Calculated properties

According to DFT-PBE, trigonal WSiC2 (No. 156) has a ΔEf of 0.28 eV/atom.